The removal of one surface atom as GeO(g) on Ge(111), with one H on each top Ge atom, after adsorbing 1.6 O per nm² (1.25 nm² cell) was studied in RPBE//r2SCAN+rVV10 (remark: not checked against measurements; an upper bound), where its energy cost of removal at the easiest site found, with any ligands abstracted from the surface equals 2.85 eV.